Relaxed structures from a DFT study of a W vacancy near the interface of h-BN on monolayer WSe2

They can include metastable forms and reference structures, such as a clean host or a free molecule. Learned potentials proposed many of the starting structures, and made any amorphous part.

A periodic cell (B84N84Se32W15, charge -2, net moment 2 μB), relaxed in r2SCAN+rVV10:
215
Lattice="13.1978 0 0 0 11.4296 0 0 0 16.7688" pbc="T T T"
Se 0.892 1.202 1.475
Se 10.858 1.169 1.54
Se 12.515 4.029 1.538
Se 4.32 1.142 1.637
Se 7.615 1.149 1.574
Se 2.681 3.929 1.582
Se 6 4.005 1.569
Se 9.253 4.028 1.563
Se 1.02 6.801 1.57
Se 4.317 6.802 1.58
Se 7.612 6.885 1.579
Se 10.909 6.882 1.567
Se 5.919 9.73 1.626
Se 9.266 9.722 1.575
Se 12.624 9.724 1.594
Se 2.674 9.695 1.678
W 9.263 0.202 3.235
W 12.524 0.264 3.193
W 0.937 3.037 3.189
W 4.389 3.026 3.239
W 7.634 3.055 3.241
W 10.892 3.063 3.218
W 2.665 5.844 3.24
W 5.99 5.889 3.243
W 9.266 5.927 3.236
W 12.541 5.897 3.231
W 1.071 8.675 3.249
W 10.929 8.78 3.232
W 5.996 0.234 3.271
W 4.299 8.668 3.278
W 7.618 8.779 3.25
Se 1.056 1.103 4.732
Se 4.388 1.162 4.934
Se 7.651 1.159 4.92
Se 10.9 1.167 4.893
Se 2.655 3.906 4.864
Se 6.002 3.999 4.916
Se 9.272 4.023 4.901
Se 12.539 3.997 4.891
Se 1.011 6.785 4.911
Se 4.319 6.765 4.923
Se 7.621 6.875 4.908
Se 10.916 6.88 4.899
Se 5.94 9.722 4.905
Se 9.282 9.726 4.903
Se 12.621 9.75 4.856
Se 2.682 9.577 4.955
B 0.335 1.022 8.315
N 1.748 1.294 8.346
B 4.575 1.836 8.337
B 11.175 1.837 8.332
N 12.588 2.11 8.322
B 2.219 2.653 8.328
B 8.818 2.654 8.35
N 3.633 2.926 8.339
N 10.232 2.927 8.341
B 13.059 3.471 8.331
N 1.275 3.743 8.335
B 4.103 4.286 8.346
B 10.703 4.287 8.342
B 1.747 5.103 8.345
N 3.161 5.376 8.348
N 9.76 5.377 8.347
B 10.233 6.737 8.346
N 9.289 7.825 8.346
B 12.118 8.369 8.34
N 0.334 8.641 8.341
B 3.159 9.186 8.342
B 9.76 9.187 8.344
N 11.174 9.457 8.337
B 0.806 10.003 8.334
B 11.647 10.819 8.331
N 13.06 11.091 8.325
B 2.69 0.205 8.355
B 9.289 0.206 8.367
N 4.104 0.476 8.375
N 10.703 0.476 8.359
B 6.932 1.022 8.355
N 8.348 1.294 8.377
N 5.99 2.111 8.357
B 6.459 3.47 8.354
N 7.875 3.743 8.354
N 5.517 4.56 8.376
N 12.116 4.56 8.364
B 8.346 5.104 8.352
B 5.988 5.92 8.375
B 12.589 5.92 8.367
N 0.804 6.191 8.376
N 7.403 6.191 8.378
B 3.632 6.737 8.355
N 5.048 7.009 8.379
N 11.647 7.009 8.368
B 1.277 7.552 8.351
B 7.874 7.552 8.352
N 2.69 7.824 8.361
B 5.517 8.37 8.354
N 6.933 8.641 8.354
N 4.575 9.457 8.353
B 7.403 10.003 8.352
N 2.217 10.275 8.369
N 8.817 10.275 8.373
B 5.045 10.819 8.35
N 6.461 11.091 8.354
N 2.686 0.213 11.621
N 9.285 0.213 11.619
B 4.1 0.485 11.625
B 10.699 0.485 11.614
N 0.329 1.029 11.61
N 6.928 1.029 11.626
B 1.744 1.301 11.616
B 8.342 1.301 11.621
N 4.572 1.846 11.625
N 11.171 1.846 11.61
B 5.985 2.118 11.626
B 12.585 2.118 11.61
N 2.215 2.662 11.616
N 8.814 2.662 11.618
B 3.629 2.934 11.622
B 10.228 2.934 11.613
N 6.457 3.478 11.626
N 13.056 3.478 11.609
B 1.272 3.75 11.614
B 7.871 3.75 11.622
N 4.1 4.295 11.624
N 10.699 4.295 11.613
B 5.514 4.567 11.627
B 12.114 4.567 11.612
N 1.744 5.111 11.618
N 8.342 5.111 11.622
B 3.158 5.383 11.624
B 9.757 5.383 11.618
N 5.986 5.928 11.628
N 12.585 5.928 11.615
B 0.801 6.2 11.618
B 7.4 6.2 11.626
N 3.629 6.744 11.628
N 10.228 6.744 11.618
B 5.043 7.016 11.63
B 11.642 7.016 11.617
N 1.272 7.561 11.622
N 7.871 7.561 11.626
B 2.686 7.833 11.626
B 9.285 7.833 11.622
N 5.514 8.377 11.631
N 12.113 8.377 11.617
B 0.33 8.649 11.62
B 6.928 8.649 11.629
N 3.158 9.193 11.628
N 9.757 9.193 11.62
B 4.571 9.466 11.63
B 11.171 9.466 11.617
N 0.801 10.01 11.619
N 7.4 10.01 11.627
B 2.215 10.282 11.622
B 8.814 10.282 11.622
N 5.043 10.826 11.629
N 11.642 10.826 11.614
B 6.457 11.098 11.628
B 13.056 11.098 11.614
N 12.113 4.568 14.848
B 2.687 0.213 14.887
B 9.286 0.213 14.87
N 4.101 0.483 14.884
N 10.7 0.484 14.858
B 0.332 1.03 14.896
B 6.929 1.03 14.904
N 1.746 1.301 14.864
N 8.344 1.302 14.87
B 4.572 1.843 14.914
B 11.173 1.845 14.875
N 5.987 2.118 14.904
N 12.584 2.118 14.867
B 2.216 2.66 14.895
B 8.815 2.662 14.888
N 3.63 2.933 14.902
N 10.229 2.934 14.878
B 6.456 3.478 14.9
B 13.056 3.477 14.875
N 1.272 3.75 14.886
N 7.871 3.75 14.892
B 4.1 4.293 14.903
B 10.7 4.295 14.877
N 5.514 4.567 14.879
B 1.743 5.11 14.893
B 8.342 5.111 14.891
N 3.158 5.383 14.902
N 9.757 5.384 14.886
B 5.985 5.927 14.884
B 12.585 5.927 14.862
N 0.801 6.198 14.865
N 7.4 6.199 14.875
B 3.629 6.744 14.909
B 10.229 6.745 14.89
N 5.044 7.016 14.887
N 11.643 7.016 14.865
B 1.273 7.559 14.901
B 7.871 7.56 14.902
N 2.686 7.832 14.911
N 9.286 7.833 14.898
B 5.514 8.377 14.915
B 12.115 8.377 14.895
N 0.331 8.648 14.899
N 6.929 8.649 14.91
B 3.156 9.194 14.923
B 9.757 9.194 14.896
N 4.572 9.465 14.919
N 11.171 9.465 14.894
B 0.802 10.011 14.905
B 7.4 10.01 14.907
N 2.215 10.282 14.888
N 8.814 10.283 14.874
B 5.042 10.826 14.917
B 11.644 10.826 14.89
N 6.458 11.099 14.911
N 13.057 11.099 14.893

A periodic cell (B84N84Se32W15, charge -1, net moment 3 μB), relaxed in r2SCAN+rVV10:
215
Lattice="13.1978 0 0 0 11.4296 0 0 0 16.7688" pbc="T T T"
Se 0.888 1.143 1.592
Se 4.306 1.125 1.615
Se 7.582 1.161 1.557
Se 10.819 1.17 1.558
Se 2.61 3.91 1.611
Se 5.941 4.013 1.565
Se 9.206 4.021 1.568
Se 12.475 4.026 1.56
Se 0.975 6.838 1.563
Se 4.245 6.823 1.562
Se 7.559 6.872 1.574
Se 10.854 6.872 1.571
Se 5.905 9.719 1.583
Se 9.213 9.723 1.571
Se 12.523 9.723 1.58
Se 2.627 9.779 1.657
W 5.979 0.208 3.243
W 9.205 0.206 3.238
W 12.441 0.218 3.233
W 0.861 3.008 3.235
W 4.351 3.007 3.24
W 7.574 3.059 3.239
W 10.843 3.069 3.236
W 2.608 5.87 3.237
W 5.914 5.908 3.239
W 9.208 5.919 3.238
W 12.503 5.92 3.236
W 0.958 8.728 3.235
W 4.28 8.709 3.238
W 7.567 8.772 3.239
W 10.862 8.773 3.236
Se 2.627 9.781 4.814
Se 0.9 1.138 4.864
Se 4.318 1.13 4.88
Se 7.587 1.162 4.922
Se 10.824 1.169 4.914
Se 2.607 3.91 4.863
Se 5.942 4.014 4.914
Se 9.208 4.021 4.907
Se 12.477 4.026 4.911
Se 0.974 6.84 4.91
Se 4.244 6.823 4.914
Se 7.56 6.872 4.902
Se 10.855 6.872 4.903
Se 5.905 9.716 4.896
Se 9.216 9.723 4.904
Se 12.524 9.725 4.89
B 0.349 1.024 8.33
B 6.947 1.024 8.349
B 4.59 1.838 8.338
B 11.19 1.839 8.349
N 6.004 2.112 8.346
N 12.602 2.112 8.342
B 2.233 2.655 8.336
N 3.648 2.928 8.336
N 10.247 2.928 8.348
B 13.074 3.472 8.348
N 1.29 3.744 8.341
B 4.118 4.288 8.343
B 1.761 5.104 8.345
N 3.176 5.377 8.338
N 9.775 5.378 8.349
B 3.647 6.738 8.34
B 10.247 6.738 8.35
B 1.291 7.554 8.342
B 7.889 7.554 8.349
N 2.704 7.826 8.334
N 9.303 7.827 8.345
B 5.532 8.371 8.341
B 12.132 8.371 8.344
N 0.348 8.643 8.335
N 6.947 8.643 8.342
B 3.175 9.188 8.333
N 4.589 9.459 8.336
N 11.188 9.459 8.343
B 0.82 10.004 8.333
B 7.418 10.004 8.348
B 5.06 10.82 8.341
B 11.661 10.82 8.345
N 6.475 11.093 8.343
N 13.074 11.092 8.334
B 2.705 0.207 8.352
B 9.304 0.207 8.372
N 4.118 0.478 8.364
N 10.718 0.478 8.37
N 1.763 1.296 8.353
N 8.362 1.296 8.372
B 8.832 2.656 8.353
B 6.474 3.472 8.352
N 7.889 3.744 8.351
B 10.718 4.289 8.353
N 5.532 4.561 8.368
N 12.131 4.562 8.373
B 8.36 5.105 8.354
B 6.004 5.921 8.367
B 12.603 5.921 8.37
N 0.819 6.193 8.369
N 7.418 6.193 8.371
N 5.062 7.01 8.36
N 11.661 7.01 8.366
B 9.774 9.188 8.35
N 2.232 10.276 8.352
N 8.832 10.277 8.372
N 2.702 0.211 11.62
N 9.301 0.211 11.62
B 4.116 0.483 11.621
B 10.716 0.483 11.62
N 0.346 1.027 11.619
N 6.944 1.027 11.622
B 1.76 1.299 11.62
B 8.358 1.299 11.621
N 4.588 1.844 11.621
N 11.187 1.844 11.62
B 6.001 2.116 11.622
B 12.601 2.115 11.619
N 2.231 2.66 11.62
N 8.83 2.66 11.621
B 3.645 2.932 11.621
B 10.244 2.932 11.62
N 6.473 3.476 11.622
N 13.072 3.476 11.619
B 1.289 3.748 11.62
B 7.887 3.748 11.621
N 4.117 4.293 11.621
N 10.715 4.293 11.62
B 5.53 4.565 11.621
B 12.13 4.565 11.62
N 1.76 5.109 11.62
N 8.359 5.109 11.621
B 3.174 5.381 11.62
B 9.773 5.381 11.62
N 6.002 5.926 11.621
N 12.601 5.926 11.619
B 0.817 6.198 11.62
B 7.416 6.198 11.621
N 3.645 6.742 11.62
N 10.244 6.742 11.62
B 5.059 7.014 11.621
B 11.658 7.014 11.62
N 1.288 7.559 11.62
N 7.887 7.559 11.621
B 2.703 7.831 11.62
B 9.301 7.831 11.62
N 5.531 8.375 11.621
N 12.13 8.375 11.619
B 0.346 8.647 11.619
B 6.944 8.647 11.621
N 3.174 9.191 11.62
N 9.773 9.191 11.62
B 4.588 9.464 11.621
B 11.187 9.463 11.62
N 0.817 10.008 11.619
N 7.416 10.008 11.621
B 2.231 10.28 11.62
B 8.83 10.28 11.621
N 5.059 10.824 11.621
N 11.658 10.824 11.619
B 6.473 11.096 11.621
B 13.072 11.096 11.619
B 2.704 0.207 14.889
B 9.304 0.207 14.87
N 4.118 0.477 14.881
N 10.717 0.478 14.869
B 0.349 1.024 14.908
B 6.947 1.024 14.895
N 1.763 1.295 14.886
N 8.362 1.295 14.871
B 4.59 1.838 14.907
B 11.19 1.839 14.889
N 6.004 2.111 14.899
N 12.602 2.112 14.894
B 2.233 2.654 14.905
B 8.832 2.655 14.889
N 3.648 2.927 14.907
N 10.246 2.928 14.892
B 6.474 3.472 14.892
B 13.073 3.472 14.89
N 1.29 3.744 14.899
N 7.889 3.744 14.891
B 4.118 4.287 14.9
B 10.718 4.289 14.887
N 5.532 4.561 14.876
N 12.131 4.561 14.865
B 1.761 5.104 14.895
B 8.36 5.105 14.888
N 3.175 5.377 14.904
N 9.774 5.378 14.892
B 6.003 5.921 14.876
B 12.603 5.921 14.869
N 0.819 6.192 14.871
N 7.418 6.193 14.871
B 3.647 6.738 14.901
B 10.247 6.738 14.89
N 5.062 7.01 14.882
N 11.661 7.01 14.873
B 1.29 7.553 14.898
B 7.889 7.553 14.893
N 2.704 7.826 14.906
N 9.303 7.826 14.896
B 5.532 8.371 14.901
B 12.132 8.371 14.895
N 0.348 8.642 14.903
N 6.947 8.643 14.901
B 3.174 9.188 14.909
B 9.774 9.188 14.89
N 4.589 9.459 14.907
N 11.188 9.459 14.895
B 0.82 10.004 14.905
B 7.418 10.004 14.895
N 2.232 10.276 14.888
N 8.831 10.276 14.87
B 5.06 10.82 14.903
B 11.661 10.82 14.894
N 6.475 11.092 14.901
N 13.074 11.092 14.904

A periodic cell (B84N84Se32W15, charge -2, net moment 2 μB), relaxed in r2SCAN+rVV10:
215
Lattice="13.1978 0 0 0 11.4296 0 0 0 16.7688" pbc="T T T"
Se 2.647 9.599 1.519
Se 4.351 1.184 1.554
Se 7.617 1.184 1.56
Se 10.865 1.192 1.585
Se 2.623 3.93 1.615
Se 5.968 4.024 1.564
Se 9.238 4.048 1.578
Se 12.506 4.022 1.587
Se 0.978 6.81 1.567
Se 4.285 6.79 1.556
Se 7.587 6.9 1.571
Se 10.883 6.905 1.579
Se 5.907 9.748 1.575
Se 9.248 9.751 1.575
Se 12.586 9.774 1.62
Se 1.017 1.13 1.739
W 9.23 0.227 3.244
W 5.963 0.26 3.211
W 4.356 3.051 3.242
W 7.601 3.08 3.239
W 2.632 5.869 3.239
W 5.956 5.915 3.236
W 12.507 5.922 3.247
W 9.233 5.952 3.243
W 1.037 8.7 3.228
W 4.265 8.694 3.2
W 7.584 8.804 3.229
W 10.895 8.805 3.245
W 12.49 0.288 3.283
W 0.904 3.061 3.289
W 10.86 3.088 3.261
Se 2.64 9.723 4.796
Se 4.294 1.171 4.851
Se 7.584 1.175 4.907
Se 10.826 1.194 4.938
Se 2.646 3.955 4.897
Se 5.968 4.031 4.911
Se 9.221 4.053 4.916
Se 12.483 4.053 4.94
Se 0.986 6.828 4.908
Se 4.284 6.828 4.898
Se 7.579 6.91 4.9
Se 10.876 6.907 4.911
Se 9.233 9.746 4.904
Se 12.59 9.749 4.884
Se 5.885 9.754 4.853
Se 0.862 1.225 4.998
B 6.937 1.024 8.344
B 4.58 1.838 8.333
N 5.995 2.112 8.344
N 3.638 2.928 8.345
B 6.465 3.472 8.349
B 4.108 4.288 8.345
N 3.166 5.378 8.346
B 3.638 6.739 8.338
B 1.282 7.554 8.345
B 7.88 7.554 8.345
N 2.695 7.826 8.335
N 9.294 7.827 8.349
B 5.522 8.371 8.332
N 0.339 8.643 8.346
N 6.938 8.643 8.336
B 3.165 9.188 8.325
N 4.58 9.459 8.329
B 0.811 10.005 8.342
B 7.408 10.005 8.341
B 5.05 10.82 8.332
N 6.466 11.093 8.337
B 2.695 0.207 8.36
B 9.295 0.207 8.377
N 4.109 0.477 8.363
N 10.708 0.478 8.388
B 0.34 1.025 8.352
N 1.754 1.296 8.381
N 8.353 1.296 8.377
B 11.181 1.839 8.373
N 12.593 2.113 8.382
B 2.224 2.654 8.352
B 8.823 2.656 8.36
N 10.237 2.929 8.369
B 13.064 3.472 8.374
N 1.28 3.744 8.363
N 7.88 3.745 8.357
B 10.709 4.289 8.371
N 5.522 4.562 8.37
N 12.121 4.562 8.401
B 1.752 5.104 8.355
B 8.351 5.105 8.356
N 9.766 5.378 8.362
B 5.994 5.922 8.364
B 12.594 5.921 8.385
N 0.809 6.193 8.381
N 7.408 6.193 8.371
B 10.238 6.739 8.357
N 5.053 7.011 8.359
N 11.652 7.011 8.38
B 12.123 8.371 8.351
B 9.765 9.188 8.352
N 11.179 9.459 8.352
N 2.223 10.277 8.361
N 8.822 10.277 8.375
B 11.652 10.821 8.357
N 13.065 11.093 8.354
N 2.696 0.206 11.626
N 9.295 0.206 11.629
B 4.11 0.478 11.622
B 10.709 0.478 11.634
N 0.339 1.022 11.637
N 6.938 1.022 11.623
B 1.753 1.294 11.632
B 8.352 1.294 11.628
N 4.581 1.839 11.624
N 11.18 1.839 11.638
B 5.995 2.111 11.623
B 12.595 2.111 11.638
N 2.225 2.655 11.632
N 8.823 2.655 11.63
B 3.639 2.927 11.627
B 10.238 2.927 11.635
N 6.467 3.472 11.623
N 13.066 3.472 11.639
B 1.282 3.744 11.634
B 7.88 3.744 11.627
N 4.11 4.288 11.624
N 10.709 4.288 11.635
B 5.524 4.56 11.622
B 12.123 4.56 11.635
N 1.753 5.105 11.628
N 8.352 5.105 11.626
B 3.167 5.377 11.623
B 9.766 5.377 11.63
N 5.995 5.921 11.619
N 12.594 5.921 11.632
B 0.811 6.193 11.628
B 7.409 6.193 11.622
N 3.639 6.737 11.618
N 10.237 6.737 11.628
B 5.053 7.01 11.617
B 11.652 7.01 11.629
N 1.282 7.554 11.623
N 7.881 7.554 11.621
B 2.696 7.826 11.619
B 9.295 7.826 11.625
N 5.524 8.37 11.615
N 12.123 8.37 11.628
B 0.34 8.643 11.626
B 6.938 8.642 11.618
N 3.167 9.187 11.617
N 9.766 9.187 11.626
B 4.581 9.459 11.616
B 11.18 9.459 11.629
N 0.81 10.003 11.627
N 7.409 10.003 11.62
B 2.225 10.275 11.623
B 8.823 10.275 11.625
N 5.053 10.819 11.618
N 11.652 10.819 11.633
B 6.466 11.092 11.62
B 13.066 11.092 11.633
B 2.7 0.197 14.891
B 9.3 0.198 14.881
N 4.114 0.468 14.874
N 10.713 0.469 14.889
B 0.346 1.014 14.931
B 6.942 1.015 14.894
N 1.759 1.286 14.9
N 8.358 1.287 14.872
B 4.586 1.828 14.912
B 11.185 1.83 14.915
N 6 2.103 14.892
N 12.598 2.103 14.924
B 2.229 2.645 14.919
B 8.828 2.647 14.899
N 3.643 2.918 14.909
N 10.242 2.919 14.907
B 6.469 3.463 14.893
B 13.07 3.463 14.914
N 1.285 3.735 14.911
N 7.885 3.735 14.894
B 4.114 4.278 14.901
B 10.714 4.28 14.904
N 5.527 4.552 14.87
N 12.126 4.552 14.881
B 1.757 5.095 14.901
B 8.356 5.096 14.896
N 3.171 5.368 14.897
N 9.77 5.369 14.899
B 5.999 5.912 14.872
B 12.599 5.912 14.88
N 0.815 6.183 14.871
N 7.413 6.184 14.87
B 3.642 6.729 14.891
B 10.243 6.73 14.901
N 5.058 7.001 14.868
N 11.657 7.001 14.88
B 1.287 7.545 14.895
B 7.884 7.545 14.895
N 2.7 7.816 14.884
N 9.299 7.818 14.901
B 5.527 8.362 14.893
B 12.129 8.362 14.907
N 0.344 8.633 14.905
N 6.943 8.634 14.894
B 3.169 9.178 14.902
B 9.77 9.179 14.902
N 4.585 9.45 14.893
N 11.184 9.45 14.909
B 0.817 9.995 14.911
B 7.413 9.995 14.894
N 2.228 10.268 14.873
N 8.827 10.267 14.873
B 5.055 10.811 14.897
B 11.657 10.811 14.915
N 6.471 11.084 14.893
N 13.07 11.083 14.919

A periodic cell (B84N84Se32W15, charge -4, net moment 2 μB), relaxed in r2SCAN+rVV10:
215
Lattice="13.1978 0 0 0 11.4296 0 0 0 16.7688" pbc="T T T"
Se 0.992 1.172 1.61
Se 4.345 1.21 1.594
Se 7.633 1.217 1.55
Se 10.9 1.2 1.582
Se 2.634 3.951 1.621
Se 5.993 4.059 1.558
Se 9.251 4.069 1.577
Se 12.515 4.057 1.551
Se 4.282 6.825 1.558
Se 0.993 6.873 1.583
Se 7.585 6.934 1.579
Se 10.885 6.916 1.583
Se 2.647 9.728 1.611
Se 5.869 9.788 1.629
Se 9.231 9.777 1.582
Se 12.546 9.755 1.573
W 12.525 0.211 3.241
W 6.017 0.325 3.243
W 9.244 0.267 3.242
W 0.883 3.057 3.242
W 4.401 3.101 3.243
W 7.62 3.103 3.242
W 10.896 3.119 3.242
W 2.645 5.897 3.242
W 5.96 5.94 3.242
W 12.527 5.932 3.242
W 9.233 5.972 3.242
W 4.22 8.69 3.242
W 0.964 8.777 3.242
W 7.578 8.828 3.242
W 10.889 8.823 3.242
Se 0.994 1.171 4.872
Se 4.346 1.211 4.893
Se 7.633 1.217 4.935
Se 10.901 1.2 4.902
Se 2.634 3.951 4.864
Se 5.993 4.059 4.927
Se 9.251 4.069 4.907
Se 12.516 4.057 4.933
Se 4.282 6.825 4.926
Se 0.993 6.874 4.901
Se 7.585 6.934 4.905
Se 10.885 6.916 4.9
Se 2.647 9.729 4.872
Se 5.87 9.787 4.856
Se 9.232 9.777 4.902
Se 12.547 9.755 4.91
B 2.695 0.196 8.343
B 0.341 1.014 8.312
B 6.937 1.014 8.344
B 4.58 1.826 8.312
B 11.181 1.828 8.344
N 12.592 2.102 8.348
B 2.224 2.643 8.325
N 3.638 2.917 8.334
B 6.464 3.461 8.348
B 13.064 3.461 8.345
N 1.28 3.733 8.347
B 4.108 4.276 8.338
B 1.752 5.093 8.342
N 3.166 5.367 8.348
B 3.637 6.728 8.336
B 10.238 6.728 8.348
B 1.282 7.543 8.336
B 7.879 7.543 8.343
N 2.694 7.814 8.341
B 5.521 8.361 8.333
B 12.124 8.361 8.341
N 0.339 8.632 8.343
N 6.937 8.632 8.345
B 3.163 9.178 8.312
B 9.765 9.178 8.346
N 4.579 9.448 8.332
B 0.811 9.994 8.327
B 7.407 9.994 8.341
B 5.05 10.81 8.325
B 11.652 10.81 8.338
N 6.466 11.082 8.345
N 13.065 11.082 8.334
B 9.295 0.197 8.373
N 4.109 0.466 8.359
N 10.708 0.467 8.378
N 1.754 1.285 8.358
N 8.353 1.285 8.388
N 5.996 2.101 8.351
B 8.823 2.645 8.355
N 10.237 2.918 8.36
N 7.879 3.734 8.362
B 10.709 4.278 8.356
N 5.522 4.551 8.38
N 12.121 4.551 8.391
B 8.351 5.094 8.353
N 9.765 5.368 8.361
B 5.993 5.911 8.368
B 12.594 5.911 8.374
N 0.809 6.181 8.38
N 7.408 6.182 8.379
N 5.053 7 8.371
N 11.652 7 8.379
N 9.294 7.816 8.351
N 11.179 9.448 8.351
N 2.222 10.266 8.362
N 8.822 10.266 8.382
N 2.693 0.2 11.626
N 9.292 0.199 11.626
B 4.107 0.472 11.627
B 10.706 0.471 11.626
N 0.336 1.016 11.626
N 6.935 1.016 11.627
B 1.751 1.288 11.626
B 8.349 1.288 11.627
N 4.578 1.832 11.627
N 11.177 1.832 11.626
B 5.992 2.104 11.627
B 12.592 2.104 11.626
N 2.222 2.649 11.627
N 8.821 2.649 11.627
B 3.636 2.921 11.627
B 10.235 2.921 11.626
N 6.464 3.465 11.627
N 13.063 3.465 11.626
B 1.28 3.737 11.626
B 7.877 3.737 11.627
N 4.107 4.282 11.627
N 10.706 4.281 11.626
B 5.521 4.553 11.627
B 12.121 4.553 11.626
N 1.751 5.098 11.626
N 8.349 5.098 11.627
B 3.165 5.37 11.627
B 9.763 5.37 11.626
N 5.993 5.914 11.627
N 12.591 5.914 11.626
B 0.808 6.187 11.626
B 7.406 6.186 11.627
N 3.636 6.731 11.627
N 10.235 6.731 11.626
B 5.05 7.003 11.627
B 11.649 7.003 11.626
N 1.279 7.547 11.626
N 7.878 7.547 11.627
B 2.693 7.82 11.626
B 9.292 7.819 11.626
N 5.521 8.364 11.627
N 12.12 8.364 11.626
B 0.337 8.636 11.626
B 6.935 8.636 11.627
N 3.165 9.18 11.626
N 9.763 9.18 11.626
B 4.578 9.452 11.627
B 11.178 9.452 11.626
N 0.808 9.996 11.626
N 7.406 9.996 11.627
B 2.222 10.269 11.626
B 8.82 10.268 11.626
N 5.05 10.813 11.627
N 11.649 10.813 11.626
B 6.463 11.085 11.627
B 13.063 11.085 11.626
B 2.696 0.195 14.91
B 9.296 0.196 14.879
N 4.11 0.465 14.895
N 10.709 0.466 14.874
B 0.342 1.013 14.94
B 6.938 1.013 14.91
N 1.755 1.284 14.895
N 8.354 1.284 14.866
B 4.581 1.825 14.942
B 11.182 1.827 14.908
N 5.997 2.101 14.904
N 12.594 2.101 14.904
B 2.225 2.643 14.928
B 8.824 2.644 14.898
N 3.639 2.916 14.919
N 10.238 2.917 14.893
B 6.465 3.46 14.906
B 13.065 3.46 14.907
N 1.281 3.732 14.906
N 7.881 3.733 14.892
B 4.109 4.276 14.916
B 10.71 4.278 14.896
N 5.523 4.55 14.874
N 12.122 4.551 14.861
B 1.753 5.092 14.911
B 8.352 5.093 14.901
N 3.167 5.366 14.905
N 9.766 5.367 14.891
B 5.994 5.91 14.886
B 12.595 5.91 14.878
N 0.81 6.181 14.872
N 7.409 6.181 14.874
B 3.638 6.727 14.917
B 10.239 6.728 14.904
N 5.054 6.999 14.882
N 11.653 6.999 14.873
B 1.283 7.542 14.916
B 7.88 7.543 14.911
N 2.696 7.814 14.911
N 9.295 7.816 14.901
B 5.522 8.36 14.921
B 12.125 8.36 14.911
N 0.34 8.631 14.908
N 6.938 8.632 14.908
B 3.164 9.177 14.941
B 9.766 9.177 14.906
N 4.58 9.447 14.921
N 11.18 9.448 14.9
B 0.812 9.994 14.925
B 7.409 9.994 14.912
N 2.223 10.265 14.89
N 8.823 10.265 14.871
B 5.051 10.809 14.929
B 11.654 10.809 14.914
N 6.467 11.082 14.909
N 13.066 11.081 14.917
